bare (110) face of RuAl, surface Ru atom (bonded to H, 6 Al and 4 Ru; 0.1 Å above the adsorbate-free surface's top heavy atom) beside intact adsorbed SiH3(NEt2), adsorbed at a surface density of 1.00 × 10¹⁴ per cm² by r2SCAN ΔSCF on r2SCAN+rVV10 geometries (remark: its lab check passed, but had no case like this; at best metastable, as a reacted form is lower) → Ru 3d5/2 binding energy shift relative to the substrate peak -0.03 eV, Ru 3d5/2 CLS in the initial-state approximation, relative to the substrate peak 0.08 eV, relaxation contribution to the Ru 3d5/2 chemical shift with respect to the substrate peak -0.11 eV